Computed values

r2SCAN+rVV10 run on trigonal Cd1 Cl6 Mg1 Sn1 (P3̄1c, no. 163) finished: average Bader charge of Mg = 1.74 e, average Bader charge of Cd = 1.23 e, average Bader charge of Sn = 1.40 e, average Bader charge of Cl = -0.73 e
r2SCAN+rVV10 run on monoclinic Br3 Pd1 Tl1 (C2/c, no. 15) finished: average Bader charge of Tl = 0.71 e, average Bader charge of Pd = 0.47 e, average Bader charge of Br = -0.40 e
r2SCAN meta-GGA run on tetragonal Al1 Mn6 Si1 (P4/mmm, no. 123) finished: average Bader charge of Mn = -0.03 e, average Bader charge of Al = 0.86 e, average Bader charge of Si = -0.69 e
r2SCAN+rVV10 run on monoclinic C₁₂H₁₇N₃O₂S (Pc, no. 7) finished: average Bader charge of C = 0.28 e, average Bader charge of H = 0.12 e, average Bader charge of O = -1.19 e, average Bader charge of N = -0.99 e, average Bader charge of S = -0.10 e
r2SCAN meta-GGA run on hexagonal Eu1 Ga2 (P6/mmm, no. 191) finished: average Bader charge of Eu = 1.34 e, average Bader charge of Ga = -0.67 e
r2SCAN+rVV10 run on alpha-Tl₂TeO₃ (Pban, no. 50) finished: average Bader charge of Tl = 0.72 e, average Bader charge of Te = 2.25 e, average Bader charge of O = -1.23 e
r2SCAN meta-GGA run on monoclinic Cs1 F6 H1 Hg1 (Cm, no. 8) finished: average Bader charge of Cs = 0.96 e, average Bader charge of Hg = 1.91 e, average Bader charge of H = 0.74 e, average Bader charge of F = -0.60 e
r2SCAN meta-GGA run on hexagonal Co1 Mg6 Te2 (P6̄2m, no. 189) finished: average Bader charge of Mg = 1.46 e, average Bader charge of Co = -4.90 e, average Bader charge of Te = -1.93 e
r2SCAN meta-GGA run on Cr4Mn2Ga3C3 (C2/c) finished: average Bader charge of Cr = 1.00 e, average Bader charge of Mn = 0.82 e, average Bader charge of Ga = -0.36 e, average Bader charge of C = -1.51 e
r2SCAN meta-GGA run on orthorhombic In7 La1 Ni5 (Imm2, no. 44) finished: average Bader charge of La = 1.36 e, average Bader charge of Ni = -0.37 e, average Bader charge of In = 0.07 e
r2SCAN meta-GGA run on La2MnPd3P4 (P-4m2) finished: average Bader charge of La = 1.64 e, average Bader charge of Mn = 0.79 e, average Bader charge of Pd = -0.39 e, average Bader charge of P = -0.73 e
r2SCAN meta-GGA run on Ti2CuSb3 (P-4m2) finished: average Bader charge of Ti = 1.29 e, average Bader charge of Cu = -0.28 e, average Bader charge of Sb = -0.77 e
r2SCAN meta-GGA run on ScHf2Zr (Imm2) finished: average Bader charge of Sc = 1.17 e, average Bader charge of Hf = -0.54 e, average Bader charge of Zr = -0.10 e
r2SCAN+rVV10 run on trigonal Cs1 Dy1 Ge1 I6 (P312, no. 149) finished: average Bader charge of Cs = 0.84 e, average Bader charge of Dy = 1.90 e, average Bader charge of Ge = 0.80 e, average Bader charge of I = -0.59 e
r2SCAN+rVV10 run on Fr2NaBiI6 (Fm-3m) finished: average Bader charge of Fr = 0.86 e, average Bader charge of Na = 0.86 e, average Bader charge of Bi = 1.24 e, average Bader charge of I = -0.64 e
r2SCAN meta-GGA run on monoclinic As1 Sc6 Se3 Si2 (C2/m, no. 12) finished: average Bader charge of Sc = 1.63 e, average Bader charge of Si = -1.89 e, average Bader charge of As = -1.76 e, average Bader charge of Se = -1.41 e